Calculated properties

PET-OMat-S (machine-learned potential) predicts that Zr8AlIn (P4/m) has a lowest Γ-point phonon frequency excluding acoustic modes (imaginary reported as negative) of 85.78 cm⁻¹. PET-OMat-S (machine-learned potential) predicts that Y4FeRuNi2 (I4/mmm, #139) ((110) in-plane biaxial strain of -1.5%) has a lowest Γ-point phonon frequency excluding acoustic modes (imaginary reported as negative) of 81.26 cm⁻¹. DFT-HSE06 gives CaLi2Zn2 (I4/mmm, #139) (same cell size and shape as CaCu2Zn2) a lowest Γ-point phonon frequency excluding acoustic modes (imaginary reported as negative) of 29.58 cm⁻¹. PET-OMat-S (machine-learned potential) gives Cd2MgSTe2 (P3m1, #156) a lowest Γ-point phonon frequency excluding acoustic modes (imaginary reported as negative) of 27.12 cm⁻¹, an isotropic average of the lattice thermal conductivity tensor at 300 K of 4.306 W/m-K, a lattice thermal conductivity κ⊥ (normal to c) at 300 K of 4.485 W/m-K, a lattice thermal conductivity in the c direction at 300 K of 3.950 W/m-K and a directionally averaged lattice thermal conductivity at 300 K without isotope scattering of 4.391 W/m-K. MACE-MPA-0 (machine-learned potential) gives NaLi2MoF6 (R-3, #148) a lowest Γ-point phonon frequency excluding acoustic modes (imaginary reported as negative) of 108.3 cm⁻¹. MACE-MPA-0 (machine-learned potential) gives SrAgGe3 (I4mm) a lowest Γ-point phonon frequency excluding acoustic modes (imaginary reported as negative) of 55.64 cm⁻¹. PET-OMat-S (machine-learned potential) predicts that In3AlN3Sb (P3m1, #156) (same cell size and shape as In3AlN3As) has a lowest Γ-point phonon frequency excluding acoustic modes (imaginary reported as negative) of 37.77 cm⁻¹. DFT (LDA) predicts that AlB2-type ZrB2 has a lowest Γ-point phonon frequency excluding acoustic modes (imaginary reported as negative) of 466.9 cm⁻¹.